Simulation summary

Calculations on Y7CoI12 (R-3) with r2SCAN+rVV10 yield an elastic constant (C15) of -0.4 GPa.
Calculations on Ba2Bi2Si4O13 (C2/c, No. 15) with r2SCAN yield an elastic constant (C11) of 114 GPa, an elastic constant (C12) of 21.6 GPa, an elastic constant (C13) of 43.9 GPa, an elastic constant (C22) of 117 GPa, an elastic constant (C23) of 66.3 GPa and an elastic constant (C33) of 135 GPa.
Calculations on W2Ir2PtB5 (Imm2, No. 44) with r2SCAN yield an elastic constant (C11) of 540 GPa, an elastic constant (C12) of 193 GPa, an elastic constant (C13) of 169 GPa, an elastic constant (C22) of 616 GPa, an elastic constant (C23) of 215 GPa and an elastic constant (C33) of 476 GPa.
With r2SCAN+U, we obtain for BaTi2Nb2O6 (P4/mmm, No. 123) an elastic constant (C11) of 391 GPa, an elastic constant (C12) of 108 GPa, an elastic constant (C13) of 110 GPa, an elastic constant (C33) of 323 GPa, an elastic constant (C44) of 83.6 GPa and an elastic constant (C66) of 118 GPa.
Calculations on YMg4Zn2 (Cmmm, No. 65) with r2SCAN yield an elastic constant (C11) of 109 GPa, an elastic constant (C12) of 8.5 GPa, an elastic constant (C13) of 44.3 GPa, an elastic constant (C22) of 102 GPa, an elastic constant (C23) of 50.2 GPa and an elastic constant (C33) of 54.6 GPa.
With r2SCAN, we obtain for Pd9Te4 (P21/c) an elastic constant (C11) of 142 GPa, an elastic constant (C12) of 80.2 GPa, an elastic constant (C13) of 88.4 GPa, an elastic constant (C22) of 159 GPa, an elastic constant (C23) of 88.8 GPa and an elastic constant (C33) of 168 GPa.
With r2SCAN+U, we obtain for SrMn2(P2O7)2 (P-1) an elastic constant (C45) of 0.0 GPa, an elastic constant (C46) of 2.3 GPa and an elastic constant (C56) of 1.9 GPa.
Calculations on scandium monogermanide (Pnma, No. 62) with r2SCAN yield an elastic constant (C11) of 168 GPa, an elastic constant (C12) of 68.2 GPa, an elastic constant (C13) of 50.0 GPa, an elastic constant (C22) of 193 GPa, an elastic constant (C23) of 38.8 GPa and an elastic constant (C33) of 203 GPa.